Computed values

VCrIr6 (P4/mmm)
functional: DFT-PBEsol
elastic stiffness constant C44: 289.0 GPa
ν_H: 0.223
longitudinal sound velocity v_l (polycrystalline): 5.895 km s⁻¹
transverse acoustic velocity v_T in polycrystalline form: 3.521 km s⁻¹
Debye characteristic temperature from elastic data: 486.4 K

HgTa2O6 (mercury tantalum oxide) (P42/mnm, tetragonal), +3% biaxial strain parallel to (001), zero out-of-plane strain
functional: DFT-HSE06
computed E_gap: 3.52 eV

KMn3O6 (C2/m)
functional: LDA+U
magnetization M: 1.00 μB/atom

Cs2RbNbOF5 (I4mm, tetragonal), (100) plane strained biaxially by +2%
functional: DFT (LDA)
atomic volume: 19.4 Å^3/atom

C16H4Cl4N4 (P-1), +1% biaxial strain in the (001) plane, other dimensions held
functional: r2SCAN+D3(BJ)
remark: doubtful
hole effective mass m_h* harmonically averaged over directions: 1.599 m0

Cd4HgSe5 (I-4)
functional: Stillinger-Weber (force field)
Hill shear modulus: 28.42 GPa
aggregate Young's modulus Y (VRH): 72.37 GPa
elastic stiffness constant C11: 87.09 GPa
elastic stiffness constant C12: 34.38 GPa
elastic stiffness constant C13: 37.95 GPa
elastic stiffness constant C33: 83.53 GPa

Ag2GeS3 (P1, triclinic)
functional: DFT-r2SCAN
remark: doubtful: it includes the strain energy of another functional's geometry
total energy with respect to the Imm2-ordered phase: 122.7 meV/atom

HfZr7B4N4 (Cm, monoclinic)
functional: PET-OMat-S (machine-learned potential)
atomic volume: 12.9 Å^3/atom